Computed values

Crystal	Symmetry	System	Method	Result
YPd7As2	I4/mmm	-	r2SCAN	r2SCAN resistivity of a square wire of width 8 nm at room temperature, including any spin-orbit correction 41.8 μΩ-cm; electron Drude lifetime τ$_D$ at room temperature from r2SCAN, with spin–orbit correction if any 11.8 fs; phonon-limited resistivity at 77 K from the Ziman formula (r2SCAN, including any spin-orbit correction) 5.04 μΩ-cm; plasma frequency (r2SCAN, with any SOC correction) 3.94 eV; r2SCAN phonon-limited temperature coefficient of resistivity α at room temperature with any correction for spin-orbit coupling 0.351 % per K; r2SCAN electrical resistivity anisotropy ratio (max/min, including any SOC correction) 1.24
tetragonal Cu$_2$MgGeTe$_4$	I$\bar{4}$2m	-	r2SCAN+rVV10	mean atomic volume 28.0 A^3/atom
cubic ScFeCo$_2$	Fm$\bar{3}$m	(110) surface plane	r2SCAN	E$_{vac}$ − E$_F$ 4.26 eV
monoclinic Zr$_5$O$_2$N	C2/c	(100) surface plane	r2SCAN	surface energy per unit area 1.85 J m⁻²